Calculated properties

Task: estimate the optB88-vdW//rev-vdW-DF2 result for the reaction Zn(acac)* → Zn* + acac* on Rh(111) (acac: acetylacetonate) (remark: the same calculation in rev-vdW-DF2 missed its lab check).
Answer: forward activation barrier from the adsorbed reactant 0.43 eV

Q: What does rev-vdW-DF2 give for the reaction RuCp(CO)2* → RuCp(CO)* + CO* on Ru(0001) (remark: this method missed its lab check)?
A: The forward activation barrier from the adsorbed reactant is 0.31 eV.

Q: What does rev-vdW-DF2 give for AlH2I(ads) → AlH2(ads) + I(ads) on the Cu(111) surface (remark: this method missed its lab check)?
A: The forward activation barrier from the adsorbed reactant is 0.06 eV and the E_a,app (from the gas-phase reactant) is -1.91 eV.

Q: What does rev-vdW-DF2 give for MoF3(ads) → MoF2(ads) + F(ads) on the Mo(111) surface (remark: this method missed its lab check)?
A: The forward activation barrier from the adsorbed reactant is 0.18 eV.

Q: What does RPBE//rev-vdW-DF2 give for SiH2OC(CH3)(CHC(CH3)(O))* → acac* + SiH2* on Ir(111) (acac: acetylacetonate) (remark: a pose with a barely broken bond is lower; only an estimate, as no saddle converged; further bonds break past the saddle; the top lies below the separated reactants or products)?
A: The forward activation barrier from the adsorbed reactant is -0.07 eV.

Q: What does RPBE//rev-vdW-DF2 give for cleavage of acac* into CH3C(O)CHC(CH2)O* and H* on Al/Co-terminated CoAl(110) (acac: acetylacetonate)?
A: The forward activation barrier from the adsorbed reactant is 0.73 eV.

Task: estimate the optB88-vdW//rev-vdW-DF2 result for the reaction SiH2F* → SiH2* + F* on Si-terminated Mo5Si3(110) (remark: the same calculation in rev-vdW-DF2 missed its lab check).
Answer: forward activation barrier from the adsorbed reactant 1.17 eV

Q: What does optB88-vdW//rev-vdW-DF2 give for the formation of SiI3* and iPr-AMD* from SiI3N(C(CH3)(NCH(CH3)2))(CH(CH3)2)* on δ-Ni2Si(100) terminated by nickel (unit cell edges b < a < c) (iPr-amd: N,N'-diisopropylacetamidinate) (remark: the same calculation in rev-vdW-DF2 missed its lab check; a lower, chelated state may have been missed; the path may rise further; only an estimate, as no saddle converged; further bonds break past the saddle)?
A: The forward activation barrier from the adsorbed reactant is 0.06 eV.